Simulation summary

compound; case; functional; remark; transition level above valence band of 4H-SiC (+1/0) [eV]; transition level above valence band of 4H-SiC (0/-1) [eV]
boron replacing a dangling-bond carbon atom back-bonded to three silicon atoms close to the interface of SiO2 with the polar surfaces of 4H-SiC; 1.0 Å into the 4H-SiC from interface 2, the C face, (000-1), of 4H-SiC against SiO2; HSE06; "one site in one model; this method missed its lab check"; 0.07; 2.22